Calculated properties

At the r2SCAN + spin-orbit coupling level, electrons in Ta3AlC2 (space group P63/mmc) (remark: The undoped crystal's own electrons and holes change the coefficient by 10 μV/K or more up to 10²⁰ per cm³ at 300 K, up to 10²¹ at 600 K and up to 10²¹ at 900 K, and the second set's often at heavier doping and lower temperature too. Those values hang on the overlap, and on giving electrons and holes the same relaxation time. r2SCAN can close a real gap. HSE06 gives these bands no gap) shows a (PF/τ)_max (300 K) of 13 ×10¹⁰ W/(m K² s), a (PF/τ)_max (600 K) of 34 ×10¹⁰ W/(m K² s) and a (PF/τ)_max (900 K) of 40 ×10¹⁰ W/(m K² s).
At the HSE06 + spin-orbit coupling level, hole-type charge carriers in Sr₄OF₆ (space group P4₂/nmc, No. 137) (remark: The holes are so heavy that they may hop rather than move in bands, which the calculation assumes) shows a (PF/τ)_max (300 K) of 2.2 ×10¹⁰ W/(m K² s), a (PF/τ)_max (600 K) of 1.2 ×10¹⁰ W/(m K² s) and a (PF/τ)_max (900 K) of 0.82 ×10¹⁰ W/(m K² s).
According to HSE06 + spin-orbit coupling, hole-type charge carriers in BaSr₂S₃ (space group P-3m1, No. 164) has a (PF/τ)_max (600 K) of 37 ×10¹⁰ W/(m K² s) and a (PF/τ)_max (900 K) of 61 ×10¹⁰ W/(m K² s).
According to HSE06 + spin-orbit coupling, electron transport in β-gallium(II) selenide has a (PF/τ)_max (300 K) of 24 ×10¹⁰ W/(m K² s).
At the r2SCAN + spin-orbit coupling level, hole-type charge carriers in Ba₃La₄O₉ (space group R3, No. 146) shows a (PF/τ)_max (900 K) of 14 ×10¹⁰ W/(m K² s).
At the r2SCAN + spin-orbit coupling level, hole-type charge carriers in YBi₂InO₆ (space group P2₁/c, No. 14) shows a (PF/τ)_max (600 K) of 27 ×10¹⁰ W/(m K² s) and a (PF/τ)_max (900 K) of 28 ×10¹⁰ W/(m K² s).
At the HSE06 level, hole-type charge carriers in Y₂Mo₃O₁₂ (yttrium molybdate) (space group Pba2, No. 32) (remark: The holes are so heavy that they may hop rather than move in bands, which the calculation assumes) shows a (PF/τ)_max (300 K) of 2.4 ×10¹⁰ W/(m K² s) and a (PF/τ)_max (600 K) of 3.2 ×10¹⁰ W/(m K² s).
According to HSE06 + spin-orbit coupling, electron transport in GaBF₄ (space group Pnma, No. 62) has a maximum PF/τ at 600 K with a Seebeck coefficient of at least 100 μV/K in magnitude of 25 ×10¹⁰ W/(m K² s).
At the HSE06 + spin-orbit coupling level, hole-type charge carriers in cubic perovskite AgZnF₃ shows a (PF/τ)_max (300 K) of 52 ×10¹⁰ W/(m K² s), a (PF/τ)_max (600 K) of 58 ×10¹⁰ W/(m K² s) and a (PF/τ)_max (900 K) of 56 ×10¹⁰ W/(m K² s).
At the r2SCAN + spin-orbit coupling level, electron transport in MgS (magnesium sulphide) (space group R3m, No. 160) shows a (PF/τ)_max (300 K) of 5.6 ×10¹⁰ W/(m K² s), a (PF/τ)_max (600 K) of 16 ×10¹⁰ W/(m K² s) and a (PF/τ)_max (900 K) of 31 ×10¹⁰ W/(m K² s).
According to HSE06 + spin-orbit coupling, electron transport in Pb₂ZrTiO₆ (lead zirconate titanate 50/50) (space group P4mm, No. 99) has a maximum PF/τ at 300 K with a Seebeck coefficient of at least 100 μV/K in magnitude of 2.4 ×10¹⁰ W/(m K² s) and a maximum PF/τ at 600 K with a Seebeck coefficient of at least 100 μV/K in magnitude of 6.8 ×10¹⁰ W/(m K² s).
According to r2SCAN + spin-orbit coupling, electron transport in Na₃InCl₆ (space group P-31c, No. 163) has a (PF/τ)_max (600 K) of 7.2 ×10¹⁰ W/(m K² s) and a (PF/τ)_max (900 K) of 8.8 ×10¹⁰ W/(m K² s).
At the r2SCAN + spin-orbit coupling level, hole-type charge carriers in 2H-tungsten disulphide (space group P6₃/mmc, No. 194) (remark: The undoped crystal's own electrons and holes change the coefficient by 10 μV/K or more up to 10¹⁸ per cm³ at 900 K, and the second set's often at heavier doping and lower temperature too. Those values hang on the gap, and on giving electrons and holes the same relaxation time. r2SCAN usually makes a gap too narrow. HSE06 gives these bands a gap of 1.60 eV) shows a maximum PF/τ at 900 K with a Seebeck coefficient of at least 100 μV/K in magnitude of 23 ×10¹⁰ W/(m K² s).
At the HSE06 + spin-orbit coupling level, electrons in 2-MnP4 (space group P-1) shows a maximum PF/τ at 300 K with a Seebeck coefficient of at least 100 μV/K in magnitude of 8.1 ×10¹⁰ W/(m K² s).
At the r2SCAN + spin-orbit coupling level, hole-type charge carriers in Ba₅Hf₄S₁₃ (space group I4/mmm, No. 139) (remark: The undoped crystal's own electrons and holes change the coefficient by 10 μV/K or more up to 10¹⁹ per cm³ at 900 K, and the second set's often at heavier doping and lower temperature too. Those values hang on the gap, and on giving electrons and holes the same relaxation time. r2SCAN usually makes a gap too narrow. HSE06 gives these bands a gap of 1.37 eV) shows a (PF/τ)_max (300 K) of 16 ×10¹⁰ W/(m K² s), a (PF/τ)_max (600 K) of 28 ×10¹⁰ W/(m K² s) and a (PF/τ)_max (900 K) of 39 ×10¹⁰ W/(m K² s).
At the r2SCAN + spin-orbit coupling level, hole-type charge carriers in Ba₂Ca₂P₂O (space group I4/mmm, No. 139) (remark: The undoped crystal's own electrons and holes change the coefficient by 10 μV/K or more up to 10¹⁸ per cm³ at 900 K, and the second set's often at heavier doping and lower temperature too. Those values hang on the gap, and on giving electrons and holes the same relaxation time. r2SCAN usually makes a gap too narrow. HSE06 gives these bands a gap of 1.09 eV) shows a (PF/τ)_max (600 K) of 17 ×10¹⁰ W/(m K² s).